Task: estimate the r2SCAN+rVV10 with HSE06 band edges result for Pnma Li3PO4(100) on Pmn21 Cu3AsS4(110).
Answer: hole barrier from Li3PO4 into Cu3AsS4 -2.50 eV and electron barrier from Cu3AsS4 into Li3PO4 4.49 eV